DFT results

crystal, space group, case, expt., method, result
Bi4O5F2, P2_1, -, -, r2SCAN meta-GGA, ρ 8.03 g/cm^3; formation energy ΔEcp relative to the most competing phases 21 meV per atom; E_coh 3.90 eV atom⁻¹
Fe2TcIn, P4/nmm, -, -, r2SCAN meta-GGA, ρ 9.00 g/cm^3; formation energy ΔEcp relative to the most competing phases 131 meV per atom; E_coh 4.40 eV atom⁻¹; DOS at the Fermi level 0.63 per eV per atom
Ag3CdO4, Pm-3n, -, -, r2SCAN meta-GGA, ρ 7.83 g/cm^3; formation energy ΔEcp relative to the most competing phases 46 meV per atom; E_coh 3.02 eV atom⁻¹; DOS at the Fermi level 0.37 per eV per atom
Er5Os3Ag2, P4/mmm, -, -, r2SCAN meta-GGA, ρ 13.13 g/cm^3; DOS at the Fermi level 0.391 per eV per atom
nickel arsenide (NiAs), Cmcm, -, "NiAs (nickeline, P63/mmc): density 7.78 g/cm³ (specific gravity)", r2SCAN meta-GGA, ρ 7.14 g/cm^3; E_coh 3.94 eV atom⁻¹; DOS at the Fermi level 0.447 per eV per atom
BaLuYSn2Se, Amm2, -, -, r2SCAN+rVV10, ρ 6.86 g/cm^3; formation energy ΔEcp relative to the most competing phases 105 meV per atom; E_coh 4.71 eV atom⁻¹; DOS at the Fermi level 0.47 per eV per atom
Zn30OTe24S5, P1, -, -, HSEsol, ρ 5.62 g/cm^3; formation energy ΔEcp relative to the most competing phases 53 meV per atom
Pd4InAl, Pmn2_1, -, -, r2SCAN+rVV10, ρ 10.25 g/cm^3; formation energy ΔEcp relative to the most competing phases 29 meV per atom; E_coh 4.70 eV atom⁻¹; DOS at the Fermi level 0.40 per eV per atom
CaGdAlO4, Cmcm, -, -, r2SCAN meta-GGA, ρ 6.02 g/cm^3; formation energy ΔEcp relative to the most competing phases 13 meV per atom; E_coh 6.47 eV atom⁻¹
platinum digermanide (PtGe2), Fm-3m, -, -, r2SCAN meta-GGA, ρ 10.37 g/cm^3; formation energy ΔEcp relative to the most competing phases 66 meV per atom; E_coh 4.74 eV atom⁻¹; DOS at the Fermi level 0.37 per eV per atom
Cr2ZrC6Te4, P-3m1, -, -, r2SCAN meta-GGA, ρ 4.96 g/cm^3; formation energy ΔEcp relative to the most competing phases 98 meV per atom; E_coh 5.47 eV atom⁻¹; DOS at the Fermi level 0.25 per eV per atom
MnTiO4, P2/c, -, -, r2SCAN+U, ρ 4.75 g/cm^3; formation energy ΔEcp relative to the most competing phases 28 meV per atom
Mn3O3(AsO4), Cm, -, -, r2SCAN meta-GGA, ρ 4.46 g/cm^3; E_coh 4.71 eV atom⁻¹; DOS at the Fermi level 0.102 per eV per atom
NiAu11Tl5GeAs4P8, Pm, -, -, DFT-LDA, ρ 10.50 g/cm^3; formation energy ΔEcp relative to the most competing phases 87 meV per atom; DOS at the Fermi level 0.30 per eV per atom
Sc5Ru3, P4/mmm, -, -, r2SCAN meta-GGA, ρ 5.80 g/cm^3; formation energy ΔEcp relative to the most competing phases 1 meV per atom; E_coh 5.42 eV atom⁻¹; DOS at the Fermi level 0.47 per eV per atom
CoNi2N, Cmmm, -, -, r2SCAN meta-GGA, ρ 7.94 g/cm^3; formation energy ΔEcp relative to the most competing phases 120 meV per atom; E_coh 4.60 eV atom⁻¹; DOS at the Fermi level 0.77 per eV per atom
NaSc6N2, P-3m1, -, -, DFT (PBEsol), ρ 3.14 g/cm^3; formation energy ΔEcp relative to the most competing phases 58 meV per atom; DOS at the Fermi level 0.84 per eV per atom
Na2Tb3Mg2Zr2B8, P-3m1, -, -, r2SCAN meta-GGA, ρ 5.14 g/cm^3; formation energy ΔEcp relative to the most competing phases 42 meV per atom; DOS at the Fermi level 0.30 per eV per atom
PtV2O6, P-1, -, -, r2SCAN meta-GGA, ρ 6.19 g/cm^3; formation energy ΔEcp relative to the most competing phases 30 meV per atom; E_coh 5.57 eV atom⁻¹
VW5Sn, I4/mmm, -, -, r2SCAN meta-GGA, ρ 15.36 g/cm^3; formation energy ΔEcp relative to the most competing phases 53 meV per atom; E_coh 6.83 eV atom⁻¹; DOS at the Fermi level 0.44 per eV per atom
Pd2Hg2Al, I4/mmm, -, -, r2SCAN meta-GGA, ρ 12.27 g/cm^3; formation energy ΔEcp relative to the most competing phases 40 meV per atom; E_coh 3.00 eV atom⁻¹; DOS at the Fermi level 0.31 per eV per atom
RbMg6(BF4)F12, P-1, -, -, r2SCAN meta-GGA, ρ 3.22 g/cm^3; formation energy ΔEcp relative to the most competing phases 37 meV per atom; E_coh 4.96 eV atom⁻¹
Y3Sc2Pt3, P6_3/mcm, -, -, r2SCAN meta-GGA, ρ 8.88 g/cm^3; formation energy ΔEcp relative to the most competing phases 30 meV per atom; E_coh 5.78 eV atom⁻¹; DOS at the Fermi level 0.90 per eV per atom
calcium arsenide (Ca3As2), Fddd, no spin, Ca3As2 (phase not stated): density 3.031 g/cm³ (298 K), r2SCAN meta-GGA, ρ 2.60 g/cm^3; E_coh 3.63 eV atom⁻¹
MgInF3, Pm-3m, -, -, r2SCAN+rVV10, ρ 4.92 g/cm^3; formation energy ΔEcp relative to the most competing phases 92 meV per atom; E_coh 4.40 eV atom⁻¹
Ca2HfTiO6, P2_1/c, -, -, r2SCAN meta-GGA, ρ 5.61 g/cm^3; formation energy ΔEcp relative to the most competing phases 12 meV per atom; E_coh 6.76 eV atom⁻¹
Lu6PtGe2Si7, Pm, -, -, r2SCAN meta-GGA, ρ 8.56 g/cm^3; formation energy ΔEcp relative to the most competing phases 51 meV per atom; E_coh 5.26 eV atom⁻¹; DOS at the Fermi level 0.25 per eV per atom
bismuth(III) arsenate (BiAsO4), P2_1/m, -, BiAsO4 (phase not stated): density 7.14 g/cm³, DFT (PBEsol), ρ 6.56 g/cm^3; formation energy ΔEcp relative to the most competing phases 16 meV per atom
NaLiAl2O4, P2/m, -, -, r2SCAN meta-GGA, ρ 3.49 g/cm^3; formation energy ΔEcp relative to the most competing phases 43 meV per atom; E_coh 5.50 eV atom⁻¹
Zr5PbB8Bi, P3m1, -, -, r2SCAN+rVV10, ρ 7.80 g/cm^3; formation energy ΔEcp relative to the most competing phases 57 meV per atom; E_coh 6.61 eV atom⁻¹; DOS at the Fermi level 0.24 per eV per atom
La8SiTe4S3, R-3m, -, -, r2SCAN+rVV10, ρ 6.03 g/cm^3; formation energy ΔEcp relative to the most competing phases 13 meV per atom; E_coh 5.59 eV atom⁻¹; DOS at the Fermi level 0.47 per eV per atom
Li4Pb12SiO16, I-43m, -, -, r2SCAN meta-GGA, ρ 8.55 g/cm^3; formation energy ΔEcp relative to the most competing phases 188 meV per atom; E_coh 4.15 eV atom⁻¹